hybrid DFT (HSE06) predicts that the complex formed by an oxygen interstitial defect and oxygen replacing nitrogen in beta-N4Si3 in P6_3/m (charge 0, spin 1/2, on the N site with 3 Si at a mean 1.73 Å, about Cs symmetry, nucleus: N with 3 Si at 1.71 to 1.74 Å, 2.58 Å from the atom with the most spin) has a principal component of A(¹⁴N) with the smallest absolute value of -1.78 MHz, a ¹⁴N A-tensor eigenvalue of intermediate magnitude of -1.83 MHz, a principal ¹⁴N hyperfine coupling constant of largest magnitude of 5.77 MHz and a core-polarization contribution to the ¹⁴N isotropic hyperfine coupling constant of -2.36 MHz.